DFT results

compound, case, theory, remark, result
amorphous In-Ga oxide (In:Ga = 3:1), "defect-free, quenched sample 7", LAK ΔSCF on r2SCAN geometries, such values missed their lab check; a learned potential made the glass, "change in the mean O 1s − In 3d binding energy difference relative to crystalline In2O3 0.00 eV; Δ[EB(O 1s) − EB(Ga 2p)] (mean binding energies, relative to crystalline β-Ga2O3) -0.37 eV"
amorphous ternary oxide containing indium and gallium in a mole ratio of 1 to 5, "defect-free, quenched sample 7", r2SCAN ΔSCF, such values missed their lab check; a learned potential made the glass, "change in the mean O 1s − In 3d binding energy difference relative to crystalline In2O3 0.11 eV; Δ[EB(O 1s) − EB(Ga 2p)] (mean binding energies, relative to crystalline β-Ga2O3) -0.18 eV"
amorphous In-Ga-Zn-O (In:Ga:Zn = 3:1:1), defect-free, r2SCAN ΔSCF, such values missed their lab check; a learned potential made the glass, "Δ⟨BE(O 1s) − BE(In 3d)⟩ vs crystalline In2O3, max over 8 quenched samples 0.05 eV; 1σ scatter of the shift in mean BE(O 1s) − mean BE(In 3d) over 8 quenched structures 0.04 eV; Δ⟨BE(O 1s) − BE(Zn 2p)⟩ vs crystalline ZnO, mean of 8 quenched samples -0.44 eV; Δ(mean ΔBE O 1s − Zn 2p) vs crystalline ZnO, lowest among 8 quenched samples -0.53 eV; Δ⟨BE(O 1s) − BE(Zn 2p)⟩ vs crystalline ZnO, max over 8 quenched samples -0.33 eV; 1σ scatter of the shift in mean BE(O 1s) − mean BE(Zn 2p) over 8 quenched structures 0.08 eV"